First-principles data

TaHfInC [P-6m2] / DFT-PBEsol (remark: without LO-TO splitting) / top zone-centre optical mode 643 cm-1
MgZn4S4Se [R3m, No. 160], +2% biaxial strain in the (0001) plane / DFT-r2SCAN (remark: without LO-TO splitting) / top zone-centre optical mode 382 cm-1